First-principles data

When a short-circuited metal-ferroelectric-metal capacitor of P4mm PbTiO3(001) with RuO2-terminated SrRuO3(001) as the metal (25 cation planes thick, ending in PbO, cubic perovskite SrRuO3 strained to fit the film, abrupt single-domain model) is calculated with PBEsol on r²SCAN+rVV10 geometries (remark: not checked against measurements; carriers spilled into the film in r2SCAN+rVV10, so barriers and fields reflect a pinned band edge, not the interface), the Ez in the film (+z along the out-of-plane polarization) is -2.4 MV/cm.
When the Al/o-Hf0.5Zr0.5O2/Al stack in short circuit ((001)-oriented Pca2_1 film, (110)-oriented metal) (8 cation planes thick, ordered alloy, fcc Al strained to fit the film, abrupt single-domain model, polarization counted from cubic fluorite) is calculated with RPBE on r²SCAN+rVV10 geometries (remark: not checked against measurements; the electrode is strained by up to 6.9%; an electrode reconstructed), the Ez in the film (+z along the out-of-plane polarization) is 1.7 MV/cm.
We ran r²SCAN+rVV10 on a short-circuited metal-ferroelectric-metal capacitor of P4mm PbZr0.5Ti0.5O3(001) with RuO2-terminated SrRuO3(001) as the metal (17 cation planes thick, ending in PbO, ordered alloy, cubic perovskite SrRuO3 strained to fit the film, abrupt single-domain model) (remark: not checked against measurements; sensitive to spin) and found that its Ez in the film (+z along the out-of-plane polarization) is -3.4 MV/cm.
When a shorted capacitor of wurtzite Al0.67Sc0.33N (0001) between N-ended VN(111) electrodes (8 cation planes thick, ordered alloy with zigzag chains of the rarer cation, rock-salt VN strained to fit the film, abrupt single-domain model) is calculated with r²SCAN+rVV10 (remark: not checked against measurements; an electrode reconstructed; sensitive to spin), the Ez in the film (+z along the out-of-plane polarization) is -0.3 MV/cm.
We ran r²SCAN+rVV10 on a zero-bias junction of w-AlN(0001) with N-terminated VN(111) on both sides (8 cation planes thick, rock-salt VN strained to fit the film, abrupt single-domain model) (remark: not checked against measurements; the electrode is strained by up to 5.6%; an electrode reconstructed) and found that its Ez in the film (+z along the out-of-plane polarization) is 3.0 MV/cm.
We ran RPBE on r²SCAN+rVV10 geometries on the Mo/o-HfO2/Mo stack in short circuit ((001)-oriented Pca2_1 film, (110)-oriented metal) (6 cation planes thick, bcc Mo strained to fit the film, abrupt single-domain model, polarization counted from cubic fluorite) (remark: not checked against measurements; the film is so thin that its interfaces distort its middle) and found that its Ez in the film (+z along the out-of-plane polarization) is 1.5 MV/cm.
When a wurtzite-phase Al0.67Sc0.33N(0001) film with top and bottom TiN(001) electrodes shorted together (8 cation planes thick, ordered alloy with zigzag chains of the rarer cation, rock-salt TiN strained to fit the film, abrupt single-domain model) is calculated with PBEsol on r²SCAN+rVV10 geometries (remark: not checked against measurements; the electrode is strained by up to 5.6%; a band edge is near the Fermi level in r2SCAN+rVV10, so carriers may spill into the film), the Ez in the film (+z along the out-of-plane polarization) is -5.4 MV/cm.
We ran RPBE on r²SCAN+rVV10 geometries on a tetragonal BaTiO3(001) thin film (space group P4mm) with platinum (001) top and bottom electrodes shorted together (13 cation planes thick, ending in TiO2, fcc Pt strained to fit the film, abrupt single-domain model) (remark: not checked against measurements; carriers spilled into the film in r2SCAN+rVV10, so barriers and fields reflect a pinned band edge, not the interface) and found that its Ez in the film (+z along the out-of-plane polarization) is -2.0 MV/cm.